Compound; Case; Theory; Remark; Quadrupole coupling C_Q of ⁶⁷Zn [MHz]
amorphous In-Zn oxide (In:Zn = 1:5); "Zn atom (bonded to 4 O; 2.97 Å from the defect) at interstitial H (charge +1; as a hydroxyl; nearest metals Zn at 2.3 Å, Zn at 2.4 Å, Zn at 2.8 Å, Zn at 2.8 Å and Zn at 2.8 Å)"; HSE06 on r2SCAN geometries; "such values missed their lab check; a learned potential made the glass"; 12.6
amorphous ternary oxide containing indium and zinc in a mole ratio of 1 to 3; "Zn atom (bonded to 4 O; to 5 O without the defect; 3.69 Å from the defect) at an O vacancy with one H 3.0 Å away (charge -1; as H on metal; the missing O was bonded to 1 In and 3 Zn; the metals nearest to the vacant site are Zn at 1.4 Å, Zn at 1.5 Å, In at 2.1 Å, Zn at 2.5 Å and Zn at 3.2 Å)"; LAK on r2SCAN geometries; "such values missed their lab check; a learned potential made the glass; it may ionize in a larger cell; metals trap two of the electrons, and in HSE06 such forms are almost never as stable as charge +1"; 33.2